{"compound": "subsurface interstitial N under the Si-terminated NiSi2(111) surface", "system": "2.0 N atoms/nm², most stable site up to 2.58 Å deep", "method": "rev-vdW-DF2", "remark": "a whole plane shifted sideways, so it may depend on the slab's size", "height of N above the clean surface's top atoms [Å]": -1.59, "distance from N to the nearest Si [Å]": 1.74, "distance from N to the nearest Ni [Å]": 1.92, "Bader charge of N [e]": -2.08}
{"compound": "substitutional N at a site 4.6 Å below the Ta(110) surface", "system": "structural relaxation displaces nitrogen from the site", "method": "rev-vdW-DF2", "height of N above the clean surface's top atoms [Å]": -4.62, "displacement of N from the lattice site [Å]": 1.58, "distance from N to the nearest Ta [Å]": 2.12, "Bader charge of N [e]": -1.59, "largest displacement of a host atom [Å]": 0.41}
{"compound": "atomic nitrogen on W(110)", "system": "N coverage 5.3 atoms/nm² (3 per cell), most weakly bound adatom at its most stable site, the rest staying adsorbed", "method": "rev-vdW-DF2", "height of N above the clean surface's top atoms [Å]": 1.12, "distance from N to the nearest W [Å]": 1.96, "distance from N to the nearest other N of the layer [Å]": 3.36, "Bader charge of N [e]": -1.23}
{"compound": "interstitial N in the subsurface of Al/Sc-terminated Al3Sc(111)", "system": "most stable subsurface site at depths of 2.15 to 4.3 Å, 1.1 N per nm²", "method": "rev-vdW-DF2", "height of N above the clean surface's top atoms [Å]": -3.69, "distance from N to the nearest Al [Å]": 2.04, "distance from N to the nearest Sc [Å]": 2.13, "Bader charge of N [e]": -2.50}
{"compound": "transition state of nitrogen in-diffusion at the Ni–Si-terminated NiSi(111) surface", "system": "axes b < a < c, the most weakly bound atom of an adsorbed layer of 5.2 N atoms/nm² (4 per cell), with the others left on the surface, between its most stable site up to 2.15 Å deep and that 2.15 to 4.3 Å deep", "method": "rev-vdW-DF2", "remark": "the layer reconstructs the surface, and other reconstructions may be lower", "height of N above the clean surface's top atoms [Å]": -3.24, "distance from N to the nearest Si [Å]": 1.76, "distance from N to the nearest Ni [Å]": 1.91, "distance from N to the nearest other N of the layer [Å]": 5.25, "Bader charge of N [e]": -1.79}
{"compound": "transition state of nitrogen in-diffusion at the (110) surface of rhodium", "system": "1.6 N atoms per nm², between the lowest-energy site up to 2.15 Å below the surface and the lowest-energy site 2.15–4.3 Å below it", "method": "rev-vdW-DF2", "remark": "run without spin, though it may be magnetic", "height of N above the clean surface's top atoms [Å]": -3.15, "distance from N to the nearest Rh [Å]": 1.83, "Bader charge of N [e]": -0.75}
{"compound": "N in place of one Si atom 2.7 Å below the Si-terminated hexagonal MoSi2(10-11) surface", "system": "N relaxes off the site", "method": "rev-vdW-DF2", "height of N above the clean surface's top atoms [Å]": -0.68, "displacement of N from the lattice site [Å]": 2.23, "distance from N to the nearest Si [Å]": 1.80, "distance from N to the nearest Mo [Å]": 2.25, "Bader charge of N [e]": -2.01, "largest displacement of a host atom [Å]": 0.99}
{"compound": "N in place of one Co atom 3.0 Å below the Co/Si-terminated CoSi(100) surface", "system": "N relaxes off the site", "method": "rev-vdW-DF2", "height of N above the clean surface's top atoms [Å]": -1.99, "displacement of N from the lattice site [Å]": 1.23, "distance from N to the nearest Si [Å]": 1.84, "distance from N to the nearest Co [Å]": 2.16, "Bader charge of N [e]": -1.90, "largest displacement of a host atom [Å]": 0.48}
{"compound": "N in place of one Si atom in the top plane of the Si-terminated C49-TiSi2(021) surface", "system": "axes a < c < b, N relaxes off the site", "method": "rev-vdW-DF2", "remark": "the real surface would probably be partly covered by its own adatoms", "height of N above the clean surface's top atoms [Å]": -0.98, "displacement of N from the lattice site [Å]": 2.04, "distance from N to the nearest Si [Å]": 1.87, "distance from N to the nearest Ti [Å]": 1.95, "Bader charge of N [e]": -1.89, "largest displacement of a host atom [Å]": 0.33}
{"compound": "transition state of nitrogen in-diffusion at the (111) surface of iridium", "system": "most weakly bound N adatom at a coverage of 10.3 atoms/nm² (6 per cell), the rest remaining adsorbed, between its most stable surface site and its most stable subsurface site within 2.15 Å of the surface", "method": "rev-vdW-DF2", "height of N above the clean surface's top atoms [Å]": -0.02, "distance from N to the nearest Ir [Å]": 1.83, "distance from N to the nearest other N of the layer [Å]": 3.21, "Bader charge of N [e]": -0.81}
{"compound": "TiAl(110) (γ phase, Al termination) with N on one top-plane Al site", "system": "4-atom cell indexing, off-site relaxation of N", "method": "rev-vdW-DF2", "height of N above the clean surface's top atoms [Å]": -0.99, "displacement of N from the lattice site [Å]": 0.99, "distance from N to the nearest Al [Å]": 1.97, "distance from N to the nearest Ti [Å]": 2.13, "Bader charge of N [e]": -1.81, "largest displacement of a host atom [Å]": 0.39}